Computed values

Within r2SCAN+rVV10, one H2O molecule in non-crystalline SiO2 of normal mass density from a bond-switching simulation (bottleneck geometry for a single cell: centre to nearest atom of the empty glass 2.33 Å, ring composition 7 Si and 7 O, shortest guest–glass separation H···O 1.80 Å) (remark: the glass is a bond-switching model) is found to have a jump distance of 2.9 Å, a largest net atomic displacement in the glass network on barrier crossing of 0.5 Å, a diffusion barrier of that individual hop from its less stable site, with coarser settings of 0.06 eV and an energy barrier for that single jump from its lower-energy side at coarser settings of 0.37 eV.